Calculated properties

Formula & System & Method & Remark & ¹⁷O quadrupolar coupling constant C_Q [MHz] \\
\hline
a-InGaZnO (In:Ga:Zn = 1:1:2) & O atom (bonded to 2 In and 1 Ga; 2.80 Å from the defect) at an O vacancy holding one H (charge -1; as H on metal; the missing O was bonded to 2 In and 2 Zn; nearest metals Zn at 1.9 Å, In at 2.1 Å, Zn at 2.7 Å, In at 3.0 Å and Ga at 3.2 Å) & HSE06 on r2SCAN geometries & such values missed their lab check; a learned potential made the glass; metals trap two of the electrons, and in HSE06 such forms are almost never as stable as charge +1 & 4.42 \\